[DFT (r2SCAN)] Ca7Pb3O2 (space group Cmmm), (010) facet (remark: on (010), next to Ca and Pb, at a higher saddle than the lowest, with the bond at 1.22 Å): N2 dissociation TS energy (r2SCAN) = 1.231 eV
[DFT (r2SCAN)] MoFe2B4 (space group Immm), (112) facet (remark: on (112), next to B and Fe, at a higher saddle than the lowest, with the bond at 1.26 Å): N2 dissociation TS energy (r2SCAN) = 1.535 eV